Simulation summary

Q: What does PBEsol give for In substituting for Al (site 1 of 2) in ScAlN2 (P3m1) (1 in 8)?
A: The substitution energy is 2.81 eV.

Task: estimate the PBEsol result for SrCe2Au6Ge6 (Fmmm, #69).
Answer: density of states within about 0.4 eV of the Fermi level 1.526 states/eV per atom, spin polarisation near the Fermi level 52.29 % and largest spin moment on one atom 0.643 μB